DFT results

Al$_2$O$_3$ in P3$_1$21, (0001) surface plane, 8.3 Å film / DFT (PBEsol) / electron affinity: 3.5 eV; vs measured: Al2O3 (phase not stated): electron affinity 1 eV
ZrNCl, neutral Zr vacancy in a sheet, 24-atom cell / PBE0@PBE (remark: doubtful) / electron affinity: 6.0 eV